W4TaS8Se2 in P1, point defect As_Se (site 2 of 2), 1 out of 4 | rVV10 (remark: doubtful: the average over energy may be far from the value at the Fermi level itself, and can even change the other way) | density of states within about 0.4 eV of the Fermi level: 0.342 states/eV per atom